DFT results

At the PET-OMAD-S (machine-learned potential) level, ZrTi2N3 (P2/m) (+2.4% uniaxial strain along [010], other dimensions held) shows an E(ε) − E(0) of 7.802 meV per atom and a uniaxial normal stress (compression negative) of 9.992 GPa.